trigonal AgPt₂ (101̄0) surface (#164), film 11.9 angstroms in thickness by HISS → E_vac − EF 5.11 eV
GeAs2, neutral Ge-on-As antisite (site 4 of 4) in a sheet, 48-atom cell by WC → E_vac − EF 4.86 eV
NiCo2Se4 (C2/m), (010) surface, 7.1 Å film by optPBE-vdW → E_vac − EF 5.21 eV
orthorhombic GaZn₂Ir₃ (010) surface (#65), film 19.1 angstroms in thickness by OFR2 → E_vac − EF 4.98 eV
Au4Cu4In (I4/m), (100) surface, 4.0 Å film by r2SCAN meta-GGA (remark: doubtful) → E_vac − EF 4.90 eV
ZrPt7Si2 (I4/mmm), (100) surface, 6.0 Å film by optB88-vdW → E_vac − EF 5.28 eV
rhombohedral Al₂PtBa₂ (112̄0) surface (#166), film 6.4 angstroms in thickness by r2SCAN meta-GGA → E_vac − EF 2.55 eV
monoclinic Hf₂Sc₂N₃ (001) surface (#12), film 10.8 angstroms in thickness by HSE06 hybrid DFT → E_vac − EF 3.01 eV
tetragonal GaAgBaGe₂ (100) surface (#119), film 9.2 angstroms in thickness by DFT (PBEsol) → E_vac − EF 3.46 eV
SnAgAu₄, (010) slab, ~13 Å thick, indexed on the ordered crystal's axes, outermost Au replaced by In by r2SCAN meta-GGA → E_vac − EF 3.81 eV
ScAuAgGa (F-43m), (110) surface, 9.2 Å film by DFT (PBEsol) → E_vac − EF 4.14 eV
fluorite PaO₂ (311) surface, film 8.1 angstroms in thickness by MS-PBEl → E_vac − EF 2.74 eV
tetragonal Pd₅MnMg₄ (110) surface (#123), film 4.3 angstroms in thickness by HSE06 hybrid DFT (remark: not the ground state) → E_vac − EF 3.92 eV
Mg3Y3CuGe2 (P-62m), (10-10) surface, 12.4 Å film by HSE06 hybrid DFT → E_vac − EF 3.00 eV
orthorhombic Al₃Ru₆Nb₂Ti (001) surface (#71), film 19.4 angstroms in thickness by r2SCAN meta-GGA → E_vac − EF 4.55 eV
rhombohedral NiRh₄Si₂ (101̄1) surface (#166), film 10.3 angstroms in thickness by DFT (PBEsol) → E_vac − EF 4.60 eV
SnRuCa, (100) slab, ~9 Å thick, indexed on the ordered crystal's axes, outermost Ca replaced by Cd by EV93 (remark: doubtful: a label or description may not fit the structure that was computed) → E_vac − EF 3.76 eV
orthorhombic CoTiP (010) surface (#62), film 7.0 angstroms in thickness by DFT-LDA → E_vac − EF 4.48 eV
PtCo₂, (001) slab, approximately 11 Å thick, with Rh on the outermost Co sites by r2SCAN meta-GGA → E_vac − EF 5.10 eV
tetragonal MoW₄ (100) surface (#87), film 10.6 angstroms in thickness by MS-B86bl → E_vac − EF 4.14 eV
tetragonal WTa₂B₂ (100) surface (#127), film 12.1 angstroms in thickness by vdW-DF3-opt1 → E_vac − EF 4.51 eV
orthorhombic GaAgSc (100) surface (#71), film 6.7 angstroms in thickness by HSE06 hybrid DFT → E_vac − EF 4.20 eV
marcasite-type OsTe₂ (010) surface, film 16.0 angstroms in thickness by DFT-LDA → E_vac − EF 4.95 eV
tetragonal Al₂AgTi (100) surface (#119), film 3.9 angstroms in thickness by DFT (PBEsol) → E_vac − EF 3.98 eV